First-principles data

Crystal	Space group	System	Method	Remark	Result
rhombohedral ScAuF6	No. 148	-	hybrid DFT (HSE06)	-	ΔE_f -2.30 eV atom⁻¹
monoclinic Ca3La3As2PS3	No. 8	-	HISS	-	average volume per atom 26.5 Å³/atom
monoclinic Ti2Al3Ag3	No. 6	-	DFT (LDA)	doubtful: the cells may differ in a second way, such as a distortion that only some of them made, so their differences needn't come from the stated change	near-Fermi-level density of states (DOS, window half-width ≈ 0.4 eV) 0.593 states/eV per atom
tetragonal Be4SeTe3	No. 115	at 2 GPa	mBEEF	-	calculated minimum vertical band gap 2.439 eV
MgZnSeTe	R3m	-1.6% biaxial strain in the (0001) plane	DFT-PBEsol	-	softest optical mode frequency at q = 0 (negative if unstable) 45.07 1/cm
tetragonal Cu2TlBSe4	No. 82	-	DFT (r2SCAN)	-	average volume per atom 21.1 Å³/atom
tetragonal Ru5Ni	No. 123	-	DFT (LDA)	-	near-Fermi-level density of states (DOS, window half-width ≈ 0.2 eV) 1.259 states/eV per atom
tetragonal CsBe4P3	No. 123	+1% uniaxial strain along [100]	LAK	-	average volume per atom 17.5 Å³/atom
tetragonal LiMnBr4	No. 82	-	DFT (r2SCAN)	doubtful	directional harmonic mean hole mass ⟨1/m_h*⟩⁻¹ 2.386 m₀
rhombohedral Ga7As4Sb3	No. 160	-	MACE-MPA-0 (machine-learned potential)	-	softest optical mode frequency at q = 0 (negative if unstable) 26.27 1/cm
trigonal Hf2ZrNbN4	No. 156	-	r2SCAN+rVV10	-	average volume per atom 11.4 Å³/atom
trigonal BaPtBiO6	No. 149	-1% uniaxial strain along [11-20]	hybrid DFT (HSE06)	doubtful: the cells may differ in a second way, such as a distortion that only some of them made, so their differences needn't come from the stated change	near-Fermi-level density of states (DOS, window half-width ≈ 0.2 eV) 0.269 states/eV per atom; energy difference ΔE with respect to the unstrained lattice -9.255 meV atom⁻¹; σ_uniaxial (tensile > 0) 0.282 GPa